Computed values

With HSE06, we obtain for the Ta-Nb-Mn compound TaNbMn (space group Imma) (remark: doubtful: it relaxed to a cell whose proportions differ from the given one's by over 8%) an energy of formation of 0.27 eV per atom.
With MS2, we obtain for rock-salt CdO a density of states within about 0.2 eV of the Fermi level of 0.206 states/eV per atom and a mean Fermi velocity of 2.301 10⁵ m/s.
Calculations on half-Heusler TiIrAs (space group F-43m) with PET-OMAD-S+D3(BJ) (machine-learned potential) yield a bulk modulus of 216 GPa.
With DSH, we obtain for the cadmium gallium oxide CdGa$_2$O$_4$ (space group Fd$\bar{3}$m) (cell parameters taken from CdIn$_2$O$_4$) a calculated smallest direct gap of 2.973 eV.